Simulation summary

[LDA] tetragonal Al₁₂BaPt₂Sr (I4/mmm) (remark: doubtful: it includes the strain energy of another functional's geometry): alloy formation enthalpy from the P4/mmm parent compounds BaPtAl₆ and SrPtAl₆ = 0.493 meV/atom